vacuum-separated ZrO2 (111) slab containing 6 cation planes and constructed from the non-centrosymmetric orthorhombic structure (space group Pca2_1), P along c, 1 × (+OH⁻ positive face, +H⁺ negative face), 2 La-for-Zr substitution and 1 V_O per 46 Å² surface cell, dopants in the first cation layer at the P-head face
functional: PBEsol on r²SCAN+rVV10 geometries
remark: the same calculation in r2SCAN+rVV10 missed its lab check; the doped film is only metastable with the dopants in the middle
seg. energy w.r.t. mid-film (negative means favorable): -1.304 eV per La